tetragonal TaPd$_6$Al in P4/mmm; MACE-MPA-0 (machine-learned potential); elastic constant C44 108.2 GPa; Poisson's ratio (Hill average) 0.304; longitudinal speed of sound in a polycrystal 5.204 km/s; transverse speed of sound in a polycrystal 2.759 km/s; elastic Debye temperature 370.0 K
tetragonal RuNiRh in I4mm; SevenNet-0 (machine-learned potential); elastic constant C44 68.85 GPa; Poisson's ratio (Hill average) 0.386; longitudinal speed of sound in a polycrystal 5.405 km/s; transverse speed of sound in a polycrystal 2.332 km/s; elastic Debye temperature 334.6 K
tetragonal Pt$_3$Ni$_2$Cu in P4/mmm; r²SCAN (remark: doubtful); elastic constant C44 119.7 GPa; Poisson's ratio (Hill average) 0.325; longitudinal speed of sound in a polycrystal 4.638 km/s; transverse speed of sound in a polycrystal 2.361 km/s; elastic Debye temperature 332.9 K
tetragonal PtAg$_2$Cu$_4$ in I4/mmm; MACE-MPA-0 (machine-learned potential); elastic constant C44 64.83 GPa; Poisson's ratio (Hill average) 0.338; longitudinal speed of sound in a polycrystal 4.062 km/s; transverse speed of sound in a polycrystal 2.011 km/s; elastic Debye temperature 267.9 K
hexagonal ZrAg$_3$ in P6$_3$/mmc; EAM (force field); elastic constant C44 19.39 GPa; Poisson's ratio (Hill average) 0.410
trigonal Nb$_2$Fe in P$\bar{3}$m1; HSE06; elastic constant C44 123.3 GPa; Poisson's ratio (Hill average) 0.293; longitudinal speed of sound in a polycrystal 6.235 km/s; transverse speed of sound in a polycrystal 3.374 km/s; elastic Debye temperature 452.6 K
Sr10MgCd in I4/mmm; MACE-MPA-0 (machine-learned potential); elastic constant C44 11.69 GPa; Poisson's ratio (Hill average) 0.249; longitudinal speed of sound in a polycrystal 3.001 km/s; transverse speed of sound in a polycrystal 1.734 km/s; elastic Debye temperature 157.4 K
tetragonal RhNi$_2$Mg$_3$ in P4/mmm; MACE-MPA-0 (machine-learned potential); elastic constant C44 62.23 GPa; Poisson's ratio (Hill average) 0.286
PtK2Cl4 in P4/mmm; PET-OMAD-S (machine-learned potential); elastic constant C44 8.09 GPa; Poisson's ratio (Hill average) 0.237; longitudinal speed of sound in a polycrystal 2.702 km/s; transverse speed of sound in a polycrystal 1.587 km/s; elastic Debye temperature 171.4 K
tetragonal Cs$_5$AuO$_2$Te in P4/mmm; PET-OMat-S (machine-learned potential); elastic constant C44 4.36 GPa; Poisson's ratio (Hill average) 0.320; longitudinal speed of sound in a polycrystal 2.409 km/s; transverse speed of sound in a polycrystal 1.240 km/s; elastic Debye temperature 120.2 K
tetragonal Cu$_2$PSe$_4$ in I$\bar{4}$2m; SevenNet-l3i5 (machine-learned potential); elastic constant C44 16.25 GPa; Poisson's ratio (Hill average) 0.351; longitudinal speed of sound in a polycrystal 3.239 km/s; transverse speed of sound in a polycrystal 1.553 km/s; elastic Debye temperature 181.0 K
Hf2PbN in P63/mmc; SevenNet-0 (machine-learned potential); elastic constant C44 31.50 GPa; Poisson's ratio (Hill average) 0.371; longitudinal speed of sound in a polycrystal 3.814 km/s; transverse speed of sound in a polycrystal 1.726 km/s; elastic Debye temperature 223.2 K
trigonal SrScPt$_2$Ga$_2$ in P$\bar{3}$m1; PET-MAD-S 1.6 (machine-learned potential); elastic constant C44 25.76 GPa; Poisson's ratio (Hill average) 0.325; longitudinal speed of sound in a polycrystal 3.739 km/s; transverse speed of sound in a polycrystal 1.905 km/s; elastic Debye temperature 231.6 K
rhombohedral Pb$_2$Ge$_2$SeTe$_3$ in R$\bar{3}$m; PBEsol; elastic constant C44 54.57 GPa; Poisson's ratio (Hill average) 0.225; longitudinal speed of sound in a polycrystal 3.599 km/s; transverse speed of sound in a polycrystal 2.144 km/s; elastic Debye temperature 232.3 K
rhombohedral Au$_4$CaSb$_2$ in R$\bar{3}$m; PET-OMAD-S (machine-learned potential); elastic constant C44 0.47 GPa; Poisson's ratio (Hill average) 0.456
rhombohedral KInCl$_2$ in R$\bar{3}$m; PBEsol; elastic constant C44 -3.92 GPa